Simulation summary

With r²SCAN+rVV10, we obtain for Fm-3m KBr(110) on R-3c Al2O3(01-12) a work of separation (WoS) of 0.480 J/m^2, a minimum distance across the interface d_min of 2.56 Å and an interface dipole barrier of -0.954 eV.
Calculations on W(110) (Im-3m) deposited on IrO2(100) (P42/mnm) with r²SCAN+rVV10 yield a work of separation (WoS) of 5.02 J/m^2, a minimum distance across the interface d_min of 2.03 Å and a work function of the film minus that of the substrate of -1.18 eV.